Calculated properties

- Ag3Ge (Pm-3m): DFT (PBEsol) bulk modulus 109 GPa